Calculated properties

Q: What does r2SCAN+SOC give for a (1 0 0)-oriented tetragonal PdPtGe surface (space group I-4m2) (7.9 Å slab)?
A: The work function is 4.92 eV.

Q: What does LDA give for the neutral S vacancy (V_{S}) (next to 1 As and 2 In) in a sheet of InAsS3 (20-site supercell, all Δμ = 0 relative to the elemental phases) (remark: doubtful: it includes the strain energy of another functional's geometry)?
A: The formation energy is 2.26 eV.

Q: What does r2SCAN+SOC give for Re substituting for Si in C54 TiSi2 (space group Fddd) (1 in 24)?
A: The density of states within about 0.4 eV of the Fermi level is 0.380 states/eV per atom.

Task: estimate the HSE06+D3 result for a sheet of Mg2BrI3 (space group Pm) (1 layer) (remark: doubtful).
Answer: mean electron effective mass 0.40 m_e

Q: What does PBEsol give for rhombohedral cobalt metal (space group R-3m)?
A: The density of states within about 0.4 eV of the Fermi level is 1.091 states/eV per atom, the spin polarisation near the Fermi level is -67.32 % and the largest spin moment on one atom is 1.805 μB.
In experiments on Co (phase not stated), the ordered moment is 1.71 μB (for Co, spin moment, 3d plus 4s, neutron diffraction).

Task: estimate the PBEsol result for orthorhombic La5CoAu2 (space group Pbam).
Answer: lowest optical phonon at the zone centre (negative if imaginary) 26.67 cm⁻¹

Q: What does r²SCAN give for neutral antisite Ti on the Ta sublattice (Ti_{Ta}) in trigonal TiTaC (space group P3m1) (27 atoms per supercell)?
A: The mean outward shift of the defect site's first shell of neighbours is 0.000 Å and the largest shift of a host atom is 0.023 Å.

Q: What does N12 give for the neutral N vacancy (V_{N}) (site 1 of 5) in monoclinic ordered Sc0.375In0.375Ga0.25N (space group C2/m) (48-site supercell, all Δμ = 0 relative to the elemental phases) (remark: doubtful: it includes the strain energy of another functional's geometry)?
A: The formation energy is 1.68 eV.

Q: What does LDA give for the (110) surface of RhInBi (space group F-43m) (6.8 Å film)?
A: The density of states within about 0.2 eV of the Fermi level is 0.658 states/eV per atom.

Task: estimate the HSE06 result for a (0 1 0)-oriented monoclinic Sr2ZrSnO6 surface (space group P2_1/c) (11.5 Å slab).
Answer: surface energy 1.30 J/m2

Task: estimate the PET-OMAD-S (machine-learned potential) result for Ca2Zn2SiGe (space group P-6m2).
Answer: lowest optical phonon at the zone centre (negative if imaginary) 58.80 cm⁻¹

Task: estimate the r²SCAN result for monoclinic Si6CGe5 (space group Pm).
Answer: lattice constant a 6.559 Å, lattice constant b 3.791 Å and lattice constant c 9.265 Å